Within the free ion's multiplets, CsRbSmYS4 (Pmma) is found to have a free-ion μ_eff of the f ion at 300 K of 1.6 Bohr magnetons.